{"formula": "Ba2MnTe3", "sg": "Cmcm", "xc": "r²SCAN+rVV10 shifted to the HSE06 gap", "refractive index na at 589 nm": 2.74, "refractive index along the b axis at 589 nm": 2.64, "nc(589 nm)": 2.72}